First-principles data

* BaLaAgS3 (space group P21/m), (010) surface, 6.4 Å film: vdW-DF2 (remark: doubtful: it includes the strain energy of another functional's geometry) surface energy 0.78 J/m2
* AgSn2Sb (space group R-3m), (11-20) surface, 6.3 Å film: r2SCAN (remark: doubtful: the cell's symmetry or starting geometry may have kept it from a lower structure) surface energy 0.49 J/m2
* W7Ag (space group Cmmm), (010) surface, 11.1 Å film: MACE-MPA-0 (machine-learned potential) surface energy 2.74 J/m2
* TaRu5Si4 (110) surface (space group No. 123), 6.2 Å thick film: SOGGA (remark: doubtful: it includes the strain energy of another functional's geometry) surface energy 2.49 J/m2
* TaPd (110) surface (space group No. 129), 11.6 Å thick film: PBEsol surface energy 2.33 J/m2
* GaAl2P3 (110) surface (space group No. 20), 15.5 Å thick film: HSE06 surface energy 1.66 J/m2
* NbW (110) surface (space group No. 38), 8.3 Å thick film: r2SCAN surface energy 3.21 J/m2
* WFe2Al (110) surface (space group No. 123), 4.0 Å thick film: r²SCAN+SOC surface energy 2.15 J/m2